According to r2SCAN meta-GGA, orthorhombic HgCd2S2Se in Cmc2_1, no. 36 has a ΔHf of -0.62 eV per atom. According to r2SCAN+rVV10, triclinic NiCoPd2Sb8 in P-1, no. 2 has a ΔHf of -0.22 eV per atom. According to rMS-RPBEl, tetragonal Ga2AuLa3 in P4/mmm, no. 123 (remark: doubtful: it includes the strain energy of another functional's geometry) has a ΔHf of -0.65 eV per atom. According to SevenNet-0 (machine-learned potential), C54 titanium digermanide in Fddd, no. 70 has a ΔHf of -0.47 eV per atom. According to PET-OMat-S (machine-learned potential), orthorhombic CuPd2La2 in Immm, no. 71 has a ΔHf of -0.62 eV per atom. According to rMS-RPBEl, triclinic Zn2Sn2P2BiSb in P1, no. 1 has a ΔHf of -0.03 eV per atom. At the GGA-PBEsol level, β-distrontium silicate shows a ΔHf of -3.11 eV per atom. In the lab, it shows a formation enthalpy of -2329 kJ/mol (monoclinic). At the DFT-LDA level, tetragonal Zn5Zr2Sc in I4/mmm, no. 139 (remark: doubtful: it includes the strain energy of another functional's geometry) shows a ΔHf of -0.27 eV per atom. At the PET-OMAD-S (machine-learned potential) level, HfPt2 in I4/mmm shows a ΔHf of -1.03 eV per atom. According to MACE-MPA-0+D3(BJ) (machine-learned potential), K7RbPd4S4Se4 in P1 has a ΔHf of -0.97 eV per atom. At the DFT-LDA level, hexagonal ZnLaAsN in P6_3mc, no. 186 (remark: doubtful: it includes the strain energy of another functional's geometry) shows a ΔHf of -0.81 eV per atom. At the r2SCAN meta-GGA level, VGe2 in P6222 shows a ΔHf of -0.13 eV per atom. According to HSE06 hybrid DFT, orthorhombic BiSc5Te4 in Immm, no. 71 (remark: doubtful: it includes the strain energy of another functional's geometry) has a ΔHf of -1.17 eV per atom. At the r2SCAN+SOC level, tetragonal Au2Ta3 in I4/mmm, no. 139 shows a ΔHf of -0.19 eV per atom. According to GGA-PBEsol, hexagonal CuRh3 in P-6m2, no. 187 has a ΔHf of 0.08 eV per atom. At the GGA-PBEsol level, tetragonal AgY2Mg in P4/mmm, no. 123 shows a ΔHf of -0.21 eV per atom.